HfNbTa4Si12 in I222 was studied in r²SCAN, where its mean distance from Nb to its 10 nearest neighbours equals 2.706 Å.

TaNb2Ge6 in C222 was studied in GGA-PBEsol, where its mean distance from Nb to its 10 nearest neighbours equals 2.778 Å.